Calculated properties

PBEsol on r2SCAN geometries run on cubic Cu (space group Fm-3m), interstitial He at the intrinsic stacking fault on (111) (remark: not checked against measurements) finished: segregation energy (on the lowest site in the fault, negative if bound) = -0.050 eV
PBEsol on r2SCAN geometries run on Re (space group P63/mmc), Cu on Re's site at the I2 stacking fault on (0001) (remark: not checked against measurements) finished: segregation energy (on the site nearest the fault plane, negative if bound) = 0.166 eV, segregation energy (on the lowest site near the fault, negative if bound) = 0.041 eV
r2SCAN run on cubic Nb (space group Im-3m), Ca on Nb's site at the top of the slip by 1/2[1-11] on (110) (remark: not checked against measurements) finished: segregation energy (on the site nearest the fault plane, negative if bound) = -0.554 eV, change in the fault energy per 1% of sites (estimated for a dilute random solution) = -15.0 mJ/m²
rev-vdW-DF2 run on C in place of one Ni atom in the top plane of the Ni-terminated δ-Ni2Si(100) surface, axes b < a < c, C relaxes off the site (remark: this method missed its lab check on pure metals) finished: segregation energy (from the like site 4.4 Å deep, negative if this site is favored) = -1.65 eV
RPBE on r2SCAN geometries run on hexagonal Ru (space group P63/mmc), Zn on Ru's site at the I2 stacking fault on (0001) (remark: not checked against measurements; the reference site may not be converged) finished: segregation energy (on the site nearest the fault plane, negative if bound) = -0.445 eV
r2SCAN run on cubic Ir (space group Fm-3m), Be on Ir's site at the coherent twin boundary on (111) (remark: not checked against measurements) finished: segregation energy (on the site nearest the fault plane, negative if bound) = -0.173 eV
PBEsol on rescaled r2SCAN geometries (VASP) run on hexagonal SiC (space group P63mc), Zr on Si's site at the single Shockley stacking fault (3,1) on (0001), 4H, Zhdanov sequence towards the Si face, q = 0 (remark: not checked against measurements) finished: segregation energy (on the site nearest the fault plane, negative if bound, from the bulk's cubic site) = 0.190 eV, segregation energy (on the lowest site near the fault, negative if bound, from the bulk's cubic site) = 0.001 eV
RPBE on r2SCAN geometries run on Mo (space group Im-3m), Zn on Mo's site at the top of the slip by 1/2[11-1] on (112) (remark: not checked against measurements) finished: segregation energy (on the site nearest the fault plane, negative if bound) = -0.591 eV
HSE06 on r2SCAN geometries run on cubic zinc selenide (ZnSe) (space group F-43m), Cl on Se's site at the intrinsic stacking fault on (111), net charge +1 e (remark: not checked against measurements) finished: segregation energy (on the site nearest the fault plane, negative if bound, from the side of the polar fault on which the guest's energy is lower) = -0.006 eV, segregation energy (on the lowest site near the fault, negative if bound, from the side of the polar fault on which the guest's energy is lower) = -0.012 eV
PBEsol on rescaled r2SCAN geometries (VASP) run on BP (space group F-43m), Sb on P's site at the coherent twin boundary on (111), a rotation twin, charge 0 (remark: not checked against measurements) finished: segregation energy (on the site nearest the fault plane, negative if bound) = -0.121 eV
r2SCAN run on cubic Ru-Al compound RuAl (space group Pm-3m), Mn on Al's site at the antiphase boundary on (110), R = 1/2[1-11], after in-plane sliding away from the ideal structure (remark: not checked against measurements) finished: segregation energy (on the site nearest the fault plane, negative if bound) = 0.001 eV
r2SCAN run on hexagonal gallium nitride (GaN) (space group P63mc), interstitial Na at the inversion domain boundary of the type IDB* on (10-10), net charge +1 e (remark: not checked against measurements) finished: segregation energy (on the lowest site in the fault, negative if bound) = -1.147 eV